LAK on r²SCAN geometries predicts that an O atom (bonded to 3 Ga at 1.81 to 1.89 Å) in amorphous InGaO_x (In/Ga = 1/5) (sample 3, generated by quenching, no defect introduced) (remark: such values missed their lab check; a learned potential made the glass) has a ¹⁷O quadrupole coupling constant (C_Q) of 5.39 MHz.

rev-vdW-DF2 gives the band of the torsion of CH3 bonded to N (4 modes per cell) at the reacting site after the step Hf(NMe2)4 → Hf(NMe2)3* + NMe2* on bare (111)-oriented Ir (A_cell = 1.0 nm²) (remark: not checked against measurements; the product may have lower forms) an absolute IR intensity A per cell (E-field perpendicular to the surface) of 0.5 km/mol.

r²SCAN+rVV10 predicts that Fe ad-cluster of 6 atoms on Ag(111) (adsorption only, no surface reaction) (remark: this method missed its lab check) has a total energy difference, heaped or upright configuration minus flat-lying configuration of -0.52 eV.

rev-vdW-DF2//r²SCAN+rVV10 gives the reaction Al* + 3 F* + NH3(g) → Al vacancy + AlF3(NH3)(g) at a top Al atom (originally bonded to 6 F) on six-coordinate site of α-AlF3(01-12) (A = 1.92 nm² per surface cell) (remark: not checked against measurements) an overall reaction energy, normalised to the number of atoms removed of 3.11 eV.

r²SCAN gives antisite B on the N sublattice in zinc-blende BN (total magnetic moment 2 μB for q = 0 and 1 μB for q = -1) (remark: the spin is unsure; such values missed their lab check) a PL FWHM (0 K, electron capture, initial charge 0) of 0.72 eV and an emission bandwidth at 0 K for hole capture by a center of charge -1 of 0.66 eV.

r²SCAN molecular dynamics gives one impact of a neutral 25 eV Cl atom on Si(100)-(2×1), with one Br on each dimer atom (incident along the normal, on a line that passes 0.93 Å from Br 2.1 Å above the top and 0.70 Å from Si at the top, slab at 0 K, depths below the host's highest atom, negative above it) (remark: one trajectory, not a mean) a projectile depth position (t = 0.8 fs) of -5.86 angstrom, a projectile depth position (t = 6.1 fs) of -5.23 angstrom, a projectile depth position (t = 11.5 fs) of -4.60 angstrom, a projectile depth position (t = 16.9 fs) of -3.97 angstrom, a projectile depth position (t = 22.7 fs) of -3.35 angstrom and a projectile depth position (t = 25.8 fs) of -3.11 angstrom.

r²SCAN+rVV10//rev-vdW-DF2 predicts that the reaction Ni(acac)2(g) + 1/2 Si2Cl6(g) + 9/2 H2(g) → NiSi(s) + 2 CH2CHCHCCH2(g) + 3 HCl(g) + 4 H2O(g) (acac: acetylacetonate) (remark: this method missed its lab check, putting depositions too far uphill) has a reaction energy (electronic) of 4.91 eV, a free energy of reaction, ΔGr, at 200 °C and a partial pressure of 1 bar for each gas of 2.24 eV, a free energy of reaction, ΔGr, at 300 °C and a partial pressure of 1 bar for each gas of 1.64 eV and a free energy of reaction, ΔGr, at 400 °C and a partial pressure of 1 bar for each gas of 1.06 eV.

optB86b-vdW on r²SCAN geometries predicts that vanadium diffusion by exchange with a vacancy in B2Ta in P6/mmm (replacing tantalum, with a tantalum-site vacancy as its partner) (remark: not checked against measurements) has a solute–vacancy binding energy (positive = attractive) of -0.03 eV.

PBEsol with a finer k-mesh on r²SCAN+rVV10 geometries predicts that a shorted FeCAP made of (001)-oriented Pca21 Hf0.5Zr0.5O2 and W(110) electrodes (8 cation planes thick, ordered alloy, bcc W strained to fit the film, single domain, polarization counted from cubic fluorite, with Sn in place of all the outermost cations at its top interface, at the bottom electrode) (remark: the same calculation in r2SCAN+rVV10 missed its lab check; an interface reacted; includes any change in the interface's bonding) has an electron barrier with polarization pointing away from the electrode minus that with it pointing toward the electrode of -0.28 eV.

TASK on r²SCAN geometries predicts that InP (space group F-43m) doped with 6.1×10²⁰ cm⁻³ Ga occupying 3.12% of the In sublattice (neutral dopants in a periodic supercell, lattice constants fixed at the undoped r2SCAN+rVV10 values, without SOC) (remark: not checked against measurements) has an EV(doped) − EV(undoped) with the host cores aligned of -0.007 eV, a fraction of spectral weight preserved at the valence band edge of 99 %, a percentage contribution of gallium to the valence band maximum (VBM) of 0.5 %, a host-core-aligned shift of the conduction band minimum (CBM) with doping of -0.038 eV, an unfolded spectral weight of the conduction band minimum of 98 % and a gallium character of the conduction band edge of 2.8 %.

r²SCAN+rVV10 predicts that rock-salt MgO with 1 Sc for Mg and 1 N for O in 16 formula units (lowest arrangement found, stress-free, space group I4mm) (remark: not checked against measurements) has a N weight at the valence band maximum (VBM) of 0.55, an O weight at the valence band maximum (VBM) of 0.32, a Sc weight at the valence band maximum (VBM) of 0.07, a Mg weight at the valence band maximum (VBM) of 0.06, a fraction of O character at the bottom of the conduction band of 0.48 and a fraction of Mg character at the bottom of the conduction band of 0.47.

DD-PBE0 on HSE06 geometries predicts that an In–Cu defect pair (In(Hf)–Cu(i)) in monoclinic HfO2 (charge +1, spin 1/2, about C1 symmetry, nucleus: Hf with 7 O at 2.04 to 2.25 Å, 3.78 Å from the atom with the most spin) has a Voronoi atomic spin population ρ of 0.003 electrons.

rev-vdW-DF2 predicts that dissociation of adsorbed PH2 into PH* and H* on Al-terminated Ni2Al3(10-11) has a P-H separation at the saddle point for the dissociating bond of 1.80 angstrom, a magnitude of the TS imaginary frequency with the slab atoms held fixed of 1016 cm-1, a q_ads(TS), net Bader charge of -1.34 e and a ZPE correction to the forward barrier of -0.15 eV.

harmonic transition-state theory on rev-vdW-DF2 gives the decomposition of Si3H8* into SiH3SiH2SiH2* and H* over Si-terminated C54 TiSi2(111) with CH3CH(CH3)O preadsorbed at 4.4 × 10¹⁴ cm⁻² (lateral cell area: 1.36 nm²) (remark: this method missed its lab check on clean surfaces' barriers; the surface itself rearranges; the layer rearranges into a lower form than its reference; an adsorbed state may be short-lived; it may split as it lands; the layer has a lower arrangement that the search missed; the saddle has no imaginary mode on a rigid slab; counts from the reactant's rearranged layer; the top may be too high, as its layer is in a higher form than the reactant's; the search may have missed a lower arrangement of the layer; the barrier may be too low, as DFT didn't follow the whole path) a log10 of the rate constant of the forward reaction in s⁻¹ at 200 °C of -11.3, a log10 of the rate constant of the forward reaction in s⁻¹ at 300 °C of -7.8 and a log10 of the rate constant of the forward reaction in s⁻¹ at 400 °C of -5.3.

ωB97X-D3(BJ) gives gaseous Al(CH3S)Cl2 a permanent dipole moment of 2.02 D.

r²SCAN+rVV10 gives Ir adatom on a free-standing 1T-TiS2 monolayer containing a single top-layer S vacancy (at the transition state for crossing the sheet) a deformation energy of the sheet of 2.35 eV.

r²SCAN on r²SCAN+rVV10 geometries gives reacted NF3 (split into F2N (on Ge) and F (on Ge)) on H/Ge(100)-(2×1) (1 ML, one H per dimer atom) (adsorption density 0.78 nm⁻²) (remark: other products may be lower) a vacuum level with the adsorbate relative to that of the adsorbate-free surface of 0.57 eV.

r²SCAN+rVV10 predicts that the band of the skeletal bend at Co bonded to six C and three Ru (mixed with the skeletal bend at Ru bonded to C, O and 9 Ru; one mode per cell) at the reacting site after the step CoCp(CO)2 → Co(C5H5)(CO)* + CO* on bare (0001)-oriented Ru (A_cell = 1.0 nm²) (remark: the product may have lower forms) has a weight of the assigned motion in the band of 20 %.

r²SCAN gives an O vacancy with one H 4.0 Å away (charge 0; as H on metal; the missing O was bonded to 1 Ga and 3 Zn; the metals nearest to the vacant site are Zn at 1.6 Å, Zn at 1.7 Å, Zn at 1.8 Å, Zn at 3.5 Å and Zn at 3.5 Å) in amorphous indium gallium zinc oxide with an atomic ratio of In:Ga:Zn = 1:3:6 (remark: not checked against measurements; a learned potential made the glass; this form is never the stable one in HSE06) a standard deviation σ of the entire In, Ga and H hyperfine pattern in ESR of 5.8 mT, a standard deviation σ of the entire In, Ga and H hyperfine pattern in ESR after removing the nucleus with the largest contribution of 2.6 mT and an unpaired-spin participation ratio relative to the cell size (about 150 atoms) of 0.047.

DD-r²SCAN predicts that a Cu-for-Ti substitution in anatase O2Ti (total magnetic moment 2 μB for q = -1 and 1 μB for q = -2) (remark: the carrier changes its orbital on the way; the host also self-traps holes; such barriers missed their lab check, and real ones can be far lower) has a Marcus barrier for hole capture in charge state -2 of 0.22 eV.

r²SCAN predicts that a free-standing 1.02 nm diameter [100] nanowire of Nb3Al in Pm-3n (24 atoms per repeat, as Al6Nb18) (remark: magnetic here, unlike the bulk, perhaps spuriously) has an electronic density of states at the Fermi energy, N(EF) of 0.706 states/(eV atom).

RPBE-D3//r²SCAN+rVV10 gives Si0.5Ge0.5(100) with OH on each dimer's Si and H on its Ge, on alternate sides of the row, with adsorbed RuO4 (coverage 0.82 per nm², reacted: split into RuO2 (on Ge and Si), O (on Si) and O (on Ge and Si), 2 Ru-O bonds opened) (remark: not checked against measurements; one random arrangement of the alloy; other products may be lower) a reactive adsorption energy relative to the gas-phase molecule (negative = exothermic) of -5.55 eV.

r²SCAN on HSE06 geometries gives Na on Mg's site next to Na on Mg's site in MgO in Fm-3m (charge -1, spin 1/2, about C2v symmetry, nucleus: O with 4 Mg at 2.00 to 2.07 Å and 2 Na at 2.21 Å, 3.37 Å from the atom with the most spin) (remark: HSE06, which gave the structure, may spread the hole too far) an eQV_zz/h at the ¹⁷O nucleus of -0.57 MHz and a Voronoi atomic spin population ρ of 0.065 electrons.

r²SCAN+rVV10 gives bis(dimethylamino)dimethylsilane on bare palladium (111) (molecularly adsorbed at 0.95 per nm²) a deformation energy of the surface of 0.09 eV, a molecular deformation energy on adsorption of 0.64 eV, an adsorbate-surface interaction energy E_int at the adsorbed geometry of -2.68 eV and an E_ads,nl (nonlocal dispersion part of the adsorption energy) of -0.97 eV.